DFT-LDA run on zhangpeishanite (BaClF) finished: K_0 = 56 GPa [measured: bulk modulus 62 GPa]